At the RPBE level, diffusion of the Cu self-interstitial along the (101)[010] symmetric tilt grain boundary in θ-CuAl2 (remark: not checked against measurements; a lower structure of the clean boundary exists) shows a segregation energy of the defect from the CuAl2 lattice interior (negative = trapped at the boundary) of -0.74 eV.